DFT results

We ran TM on GaSiP (R3m, rhombohedral) (remark: doubtful: it includes the strain energy of another functional's geometry) and found that its formation energy per atom is -0.22 eV atom⁻¹.
We ran GGA-PBEsol on La₂SbO₂ (I4/mmm, tetragonal) and found that its formation energy per atom is -2.74 eV atom⁻¹.
We ran PET-OMAD-S (machine-learned potential) on LaInAlGe₂ (P3m1, trigonal) and found that its formation energy per atom is -0.41 eV atom⁻¹.
When Ta6CN5 (P-31m) is calculated with GGA-PBEsol, the formation energy per atom is -1.16 eV atom⁻¹.
We ran r2SCAN+rVV10 on Ca3Sc4O9 (R-3) and found that its formation energy per atom is -3.59 eV atom⁻¹.
We ran HSE06 hybrid DFT on YInSe2 (R3m) and found that its formation energy per atom is -1.46 eV atom⁻¹.
When HfV₃N₄ (I4/mmm, tetragonal) is calculated with r2SCAN meta-GGA, the formation energy per atom is -1.27 eV atom⁻¹.
We ran DFT-LDA on Ca₄AgZn (P4/mmm, tetragonal) and found that its formation energy per atom is -0.19 eV atom⁻¹.
When Au₃Zn₂Al (Cmmm, orthorhombic) is calculated with PET-OMat-S (machine-learned potential), the formation energy per atom is -0.26 eV atom⁻¹.
We ran HSE06 hybrid DFT on La₂Rh (Fm3̄m, cubic) and found that its formation energy per atom is -0.59 eV atom⁻¹.
We ran r2SCAN meta-GGA on pentacopper silicide (Cu₅Si) (Cmmm, orthorhombic) and found that its formation energy per atom is -0.04 eV atom⁻¹.
We ran rVV10 on Hf₂TiSe₆ (R3̄, rhombohedral) and found that its formation energy per atom is -1.20 eV atom⁻¹.